First-principles data

According to PBEsol, ordered Ba$_{1.5}$Sr$_{0.5}$Si$_3$ (space group Amm2) (remark: doubtful: the cell and its end members may not have kept one structure) has an energy of mixing ΔE$_{mix}$ (reference states: Sr$_2$Si$_3$ and Ba$_2$Si$_3$, both in space group Cmcm) of 0.458 meV per atom.
According to r2SCAN, BaSr3Si6 (space group Amm2) (remark: doubtful: the cell and its end members may not have kept one structure) has an energy of mixing ΔE$_{mix}$ (reference states: Sr$_2$Si$_3$ and Ba$_2$Si$_3$, both in space group Cmcm) of -0.279 meV per atom.